Computed values

Crystal, Symmetry, Case, Functional, Remark, Result
diamond cubic elemental silicon, No. 227, "Sn(Si)–Coᵢ pair, charge +1, spin 1, about C2v symmetry, nucleus: Co with 9 Si at 2.40 to 2.77 Å and 1 Sn at 2.85 Å, part of the defect and with the most spin", HSE06 hybrid DFT, not checked against measurements, ⁵⁹Co NQCC -10.8 MHz; quadrupolar asymmetry parameter η_Q 0.12
B1 magnesium monoxide, -, "Co(Mg), charge -1, spin 1, about Oh symmetry, nucleus: Co with 6 O at 2.21 Å, part of the defect and with the most spin", r²SCAN on HSE06 geometries, not checked against measurements, ⁵⁹Co NQCC 0.00 MHz